Calculated properties

crystal; symmetry; functional; static dielectric constant
Br₂O₂Pb₃; Pnma; r2SCAN and r2SCAN+rVV10; 18.0
Ni₂O₇PV; Cm; r2SCAN+U and HSE06; 10.6
Ru2SbAs3; Pm; DFT (r2SCAN); 34.0
B₄Mn₃O₁₂Y; R3; r2SCAN+U and HSE06; 10.1